According to LAK on r²SCAN+rVV10 geometries, Sb-doped 2H-MoSe2 (P63/mmc, 6.25% of Se sites substituted, 2.0×10²¹ cm⁻³) (bulk layered compound, periodic impurities in the neutral charge state, lattice vectors from r2SCAN+rVV10 before doping, SOC off) (remark: not checked against measurements) has a share of the conduction band edge on Sb of 2.1 % and a spin splitting of the conduction band edge (minority minus majority) of 0.045 eV.